Computed values

| Crystal | System | Functional | Remark | Result |
|---|---|---|---|---|
| O2 interstitial in melt-quenched amorphous InGaZnO4 (quench rate: 270 K/ps) | at a site beside a void where it rests at charge 0 as a triplet O2 molecule, with O bonded to In at 2.57 Å, and O bonded to no metal | HISS | a learned potential made the glass; not checked against measurements, and a related check on crystals missed; one site in one model | transition level below conduction band (0/-2) 0.87 eV; transition level below conduction band (0/-1) 1.18 eV; transition level below conduction band (-1/-2) 0.55 eV |
| F_O defect in a-In-Ga-Zn-O with a cation ratio of In:Ga:Zn = 4:2:3 | at an O site originally bonded to Ga at 1.82 Å, Zn at 1.97 Å, Zn at 2.02 Å, In at 2.26 Å | r2SCAN | a learned potential made the glass; not checked against measurements; one site in one model; in a larger cell the conduction band may take its electrons | transition level below conduction band (+1/-1) -1.10 eV |
| amorphous indium zinc oxide (1:1 In:Zn) with one O replaced by N | at an O site originally bonded to Zn at 1.92 Å, Zn at 1.96 Å, Zn at 2.04 Å, In at 2.21 Å | HSE06 (relaxed in HSE06) | a learned potential made the glass; not checked against measurements, and a related check on crystals missed; the RPA puts such levels lower in energy; one site in one model; includes a lasting rearrangement of the glass | transition level below conduction band (+1/-1) 0.13 eV |
| amorphous gallium zinc oxide (5:1 Ga:Zn) with one O replaced by F | at an O site originally bonded to Ga at 1.85 Å, Ga at 1.86 Å, Ga at 1.96 Å | HSE06 (relaxed in HSE06) | a learned potential made the glass; not checked against measurements; one site in one model; may include the glass's own relaxation | transition level below conduction band (+1/-1) -0.13 eV |
| +2 charge state of a peroxide created by self-trapping of holes in a-In-Zn-O (In-to-Zn ratio of 1 to 5) | on atoms within a few Å of an O site at the top of the valence band, originally bonded to Zn at 1.93 Å, Zn at 1.94 Å, Zn at 1.97 Å, Zn at 2.49 Å | r2SCAN | a learned potential made the glass; not checked against measurements, and a related check on crystals missed; one site in one model; the holes would rather be in the valence band | transition level below conduction band (+2/0) 1.08 eV; transition level above valence band (+2/0) -0.21 eV |
| hydrogen interstitial (H_i) in a-In-Ga-Zn-O with In:Ga:Zn = 3:2:1 | 174-atom sample no. 1 | HSE06 (relaxed in HSE06) | a learned potential made the glass; not checked against measurements; the RPA puts such levels lower in energy | transition level below conduction band (+1/-1, between each charge's most stable site, counting only the hydride at -1) -0.85 eV; transition level below conduction band (+1/-1, between each charge's most stable site) -0.47 eV |
| N on O's site in amorphous In2O3 | at an O site originally bonded to In at 2.09 Å, In at 2.14 Å, In at 2.21 Å, In at 2.27 Å | DD-PBE0 | a learned potential made the glass; not checked against measurements, and a related check on crystals missed; a single hole may be bound too weakly; one site in one model | transition level below conduction band (+1/0) 0.19 eV; transition level below conduction band (0/-1) 0.98 eV; transition level above valence band (+1/0) 2.47 eV; transition level above valence band (0/-1) 1.69 eV |
| hydrogen interstitial defect in a-In-Ga-O, In/Ga = 3/1 | mean over sites | HSE06 (relaxed in HSE06) | a learned potential made the glass; not checked against measurements; the RPA puts such levels lower in energy; some of its traps are shallow in r2SCAN, and may ionise in a larger cell | transition level below conduction band (+1/-1) -0.93 eV; transition level below conduction band (+1/-1, after any downhill hop at each charge) -0.93 eV; transition level below conduction band (+1/-1, counting only the hydride at -1) -1.21 eV |